Simulation summary

We ran PBEsol on EuGa2Al2 in I4/mmm and found that its conductivity spin polarization (σ_maj − σ_min)/(σ_maj + σ_min) is 8 %.